Compound  Symmetry  Case  Functional  Result
TiNb2NiCu6  P4mm  -  DFT-LDA  density of states within about 0.2 eV of the Fermi level 0.800 states/eV per atom
V2Pt3Zn  P4/mmm  -  hybrid DFT (HSE06)  density of states within about 0.2 eV of the Fermi level 0.318 states/eV per atom
NiGa2  P4/mmm  -  DFT (PBEsol)  density of states within about 0.2 eV of the Fermi level 0.482 states/eV per atom; mean Fermi velocity 6.730 10⁵ m/s
Co2Al3  P-3m1  -2% biaxial strain in the (11-20) plane  DFT (PBEsol)  density of states within about 0.2 eV of the Fermi level 0.760 states/eV per atom; energy relative to the unstrained cell 10.75 meV/atom; mean in-plane stress, positive in tension -6.682 GPa
Sb2B2PAs3  Cm  -  DFT (r2SCAN)  density of states within about 0.2 eV of the Fermi level 0.157 states/eV per atom
PtCu2Al3  P-3m1  -  DFT (PBEsol)  density of states within about 0.2 eV of the Fermi level 0.234 states/eV per atom
Ga3S4  C2/m  -  DFT-LDA  density of states within about 0.2 eV of the Fermi level 0.193 states/eV per atom
B1 InP  -  -  MS2  density of states within about 0.2 eV of the Fermi level 0.510 states/eV per atom; mean Fermi velocity 7.001 10⁵ m/s
Y2Sc2BiTe3  Cmmm  -  DFT (r2SCAN)  density of states within about 0.2 eV of the Fermi level 0.599 states/eV per atom
PbMoSe3Te  Pm  -  hybrid DFT (HSE06)  density of states within about 0.2 eV of the Fermi level 0.363 states/eV per atom
ordered FeS0.25Te0.75  P4mm  -  r²SCAN+rVV10  density of states within about 0.2 eV of the Fermi level 0.683 states/eV per atom; spin polarisation near the Fermi level -5.20 %; largest spin moment on one atom 2.970 μB
LaZn2GeC  Cmcm  -  MVS  density of states within about 0.2 eV of the Fermi level 0.430 states/eV per atom